First-principles data

Task: estimate the scalar-relativistic r2SCAN result for a free pair of neutral manganese and niobium atoms (most stable electronic state found).
Answer: energy of the next electron configuration found above the lowest (0.35 Å apart) 0.54 eV, energy of the next electron configuration found above the lowest (0.4 Å apart) 0.03 eV, energy of the next electron configuration found above the lowest (0.45 Å apart) 0.31 eV, energy of the next electron configuration found above the lowest (0.5 Å apart) 0.75 eV, energy of the next electron configuration found above the lowest (0.6 Å apart) 0.13 eV and energy of the next electron configuration found above the lowest (1.1 Å apart) 0.87 eV

Q: What does ωB97M-V/SMD//B3LYP-D4 give for Ge–O bond rupture in GeH3-OH on reaction with HF in aqueous medium (with 3 extra explicit water molecules and 1 M etchant, via an associative route) (remark: this method missed its lab check; in ωB97M-V/SMD it lies below a neighboring minimum, so is no barrier from that side)?
A: The Gibbs energy of the first transition state relative to the separated reactants (Ge-F forms and 2 H transfers, 25 °C) is 65.3 kJ/mol and the Gibbs energy of the second transition state relative to the separated reactants (2 H transfers, 25 °C) is 65.0 kJ/mol.

Q: What does DFT-HSE06 give for Ca-doped polar orthorhombic Hf0.5Zr0.5O2 (Pca2₁) with Ca on 3.12% of cation sites and charge-compensating vacancies on 1.56% of O sites (zero stress, one Zr16Hf15CaO63 special quasirandom structure (SQS)) (remark: not checked against measurements)?
A: The computed band gap (counting any defect levels) is 5.17 eV.

Q: What does LAK on r2SCAN geometries give for a Zn atom (bonded to 4 O; 3.98 Å from the defect) at an O vacancy (charge 0; the missing O was bonded to 2 In and 1 Ga; nearest metals In at 1.7 Å, In at 1.9 Å, Ga at 2.3 Å, In at 3.3 Å and In at 3.7 Å) in amorphous mixed oxide of indium, gallium and zinc in the atomic proportions 3:1:2 (remark: such values missed their lab check; a learned potential made the glass; it may ionize in a larger cell)?
A: The quadrupole coupling C_Q of ⁶⁷Zn is -22.4 MHz.

Q: What does HSE06 on r2SCAN geometries give for a recoiling O atom in Al2O3 (corundum lattice, primary knock-on atom with 4 bonds to Al, 190-atom simulation cell at 0 K, initial velocity roughly 3° off one bond, towards the bond partner, 3° from the direction of a bonded neighbour and 120° to the c axis, impact parameter 0.1 Å for the Al atom 1.9 Å ahead, one run at a recoil energy of 42.8 eV) (remark: not checked against measurements)?
A: The potential energy over the perfect crystal's (at the trajectory's highest frame) is 31.59 eV.

Q: What does RPBE + a wind-force scattering model give for the jump of one solute Ti atom into a neighboring Nb vacancy in Nb (Im-3m) (2.86 Å jump with fractional vector 0.5, 0.5, 0.5) (remark: the same calculation in r2SCAN missed its lab check; its sign is often wrong in transition metals)?
A: The electron-wind coefficient K, the wind's effective charge times the resistivity (negative if pushed along the electron flow) (current along the jump) is 67 μΩ cm.

Task: estimate the scalar-relativistic r2SCAN result for an isolated pair of neutral Be and Nb atoms (lowest electronic state found, head-on collision, by centre-of-mass energy) (remark: not checked against measurements).
Answer: distance of closest approach (at 1000 eV) 0.3512 Å and distance of closest approach (at 3000 eV) 0.2084 Å

Q: What does RPBE//rev-vdW-DF2 give for the reaction Al(N(CH3)2)F* → Al(N(CH3)2)* + F* on Al-terminated Al3Ti(110) (remark: this method puts whole depositions too far uphill)?
A: The reaction energy (each species adsorbed separately) is 0.98 eV.

Q: What does r2SCAN+rVV10 give for butanal adsorbed on amorphous SiO2 surface bearing 4.1 OH groups per nm² (surface cell area 1.45 nm²) (remark: one patch of a glass that a learned potential made; the slab has a lower form)?
A: The change in the cell's dipole moment on adsorption (positive if its positive end points outward) is -0.16 e Å, the zero-point correction to the adsorption energy is 0.07 eV and the harmonic entropy of adsorption (250 °C, 1 bar) is -187 J/(mol K).

Task: estimate the RPBE on rescaled rev-vdW-DF2 geometries result for diffusion of subsurface H toward the Si-terminated TaSi2(10-12) surface (from the preferred subsurface site in the top 2.15 Å to the preferred adsorption site, at 1.0 H atoms per nm²) (remark: not checked against measurements).
Answer: overall barrier (without zero-point energy) 0.13 eV

Q: What does r2SCAN-D4//ωB97X-D3(BJ) give for the gas-phase dissociation ZrEtCl → ZrEt + Cl (remark: not checked against measurements; a ground state's spin is unsure)?
A: The bond dissociation energy at 0 K is 5.48 eV.

Q: What does DFT-r2SCAN give for a Zn atom (bonded to 4 O at 1.94 to 2.01 Å) in amorphous mixed oxide of indium, gallium and zinc in the atomic proportions 1:1:4 (sample 2, generated by quenching, no defect introduced) (remark: such values missed their lab check; a learned potential made the glass; the sign means little, as η is near 1)?
A: The quadrupole coupling C_Q of ⁶⁷Zn is 14.4 MHz and the field-gradient asymmetry η is 0.97.

Q: What does rev-vdW-DF2 give for CH3C(CH2)CH3 adsorbed on Mo(110)?
A: The zero-point energy change on adsorption is -0.06 eV, the net Bader charge on the adsorbate is -0.69 e, the work function change on adsorption (one adsorbate per 1.12 nm²) is -0.55 eV and the highest harmonic wavenumber of the adsorbate is 3001 cm-1.

Task: estimate the transition-state theory on optB88-vdW//r2SCAN+rVV10 result for tetrakis(dimethylamido)molybdenum adsorbed on a full inhibitor layer of acetylacetone (enol) (bound by Hacac + NH2* → C5H7O2* + NH3; 3.4 per nm²) on a-Si3N4 slab terminated by NH2 (4.3 nm⁻²) and NH (4.3 nm⁻²) (surface cell area 1.16 nm²) (remark: not checked against measurements; one patch of a glass that a learned potential made; the slab has a lower form; with estimated vibrations).
Answer: Arrhenius activation energy of molecular desorption (250 °C) 1.13 eV, log10 of the rate constant of molecular desorption in s⁻¹ (150 °C) 6.3, log10 of the rate constant of molecular desorption in s⁻¹ (250 °C) 8.9 and log10 of the rate constant of molecular desorption in s⁻¹ (350 °C) 10.6

Q: What does RPBE//rev-vdW-DF2 give for the reaction Al(Me-amd)(CH3)* → Al(CH3)* + Me-amd* on Ru(0001) (Me-amd: N,N'-dimethylacetamidinate) (remark: this method puts whole depositions too far uphill)?
A: The reaction energy (each species adsorbed separately) is -0.18 eV.

Task: estimate the r2SCAN+rVV10 result for the ligand transfer F* + SiCl4 → Cl* + SiFCl3, which hands Cl to a top Hf atom (originally bonded to 6 F) on amorphous HfF4 (1.39 nm² supercell) (remark: one site of one small amorphous model).
Answer: Bader charge of the reacting F atom at the transition state -0.82 e, Bader charge of the reacting Hf atom at the transition state 2.86 e, Bader charge of the reacting Si atom at the transition state 3.03 e and Bader charge of the reacting Cl atom at the transition state -0.66 e